Calculated properties

r2SCAN gives the (0 2 1) surface plane of lanthanum iridium germanide La$_{2}$Ir$_{3}$Ge$_{5}$ (Ibam) (outermost layer La$_{2}$Ir$_{3}$Ge$_{5}$, subsurface La$_{2}$Ir$_{3}$Ge$_{5}$) a La surface-atom displacement along the outward normal, referenced to the slab center of -0.08 angstrom.